ordered Ge0.25Si0.75O2 (space group C2) was studied in WC, where its hole effective mass (harmonic mean over directions) equals 2.315 mₑ.
Within AM05, tetragonal perovskite barium titanate (with the lattice vectors of PbTiO3) (remark: doubtful: it relaxed to a cell whose proportions differ from the given one's by over 8%) is found to have a hole effective mass (harmonic mean over directions) of 1.389 mₑ.
hexagonal diamond Si (space group P63/mmc) (+3% biaxial strain in the (0001) plane) was studied in DFT (LDA) (remark: doubtful: the gap is so narrow that the bands may be inverted), where its hole effective mass (harmonic mean over directions) equals 0.237 mₑ. Experiment gives unstrained Si (phase not stated) a hole mass of 0.16 m_e (smallest effective mass).
A sheet of PbBr2 was studied in DFT-r2SCAN, where its hole effective mass (harmonic mean over directions) equals 2.164 mₑ and its in-plane ⟨Y2D⟩ equals 14.83 N/m.
cubic PbTiO3 (space group Pm-3m) was studied in DFT-PBEsol, where its hole effective mass (harmonic mean over directions) equals 0.414 mₑ.
MnSbS3 (space group R-3) (under biaxial strain of -2.4% in the (0001) plane) was studied in vdW-DF-C09, where its hole effective mass (harmonic mean over directions) equals 1.675 mₑ and its largest single-site spin moment (m_max) equals 2.496 μ_B.
Within DFT-PBE, Sc3In2N5 (space group C2/m) (remark: doubtful) is found to have a hole effective mass (harmonic mean over directions) of 0.790 mₑ.
Within DFT-PBE, Sr2TiSnO6 (space group Pmm2) (on the lattice of Ba2TiSnO6) (remark: doubtful) is found to have a hole effective mass (harmonic mean over directions) of 1.271 mₑ.
A 2D sheet of SnZnBr6 was studied in DFT-PBE (remark: doubtful), where its hole effective mass (harmonic mean over directions) equals 3.190 mₑ.
Within DFT (LDA), Mg3HgO4 (space group Cm) (remark: doubtful) is found to have a hole effective mass (harmonic mean over directions) of 2.370 mₑ.
AlInN2 (space group P3m1) was studied in rev-vdW-DF2, where its hole effective mass (harmonic mean over directions) equals 0.761 mₑ.
zinc metastannate (ZnSnO3) (space group C2/m) ([010] axis strained by +2%, remaining dimensions unchanged) was studied in DFT-PBEsol (remark: doubtful), where its hole effective mass (harmonic mean over directions) equals 2.857 mₑ.